[rev-vdW-DF2] BaPt4Ge12 (Im-3), Pd substituting for Pt, 1 in 8: DOS within ~0.4 eV of EF = 0.503 states/eV per atom
[vdW-DF3-opt1] CoAlSi (F-43m, no. 216), neutral aluminum-on-silicon antisite (Al(Si)), 24-site supercell: DOS within ~0.4 eV of EF = 0.630 states/eV per atom